At the DFT-PBEsol level, Y2RuSi (Amm2) shows a frequency of the lowest Γ-point optical mode (negative values denote imaginary frequencies) of 96.55 cm^-1.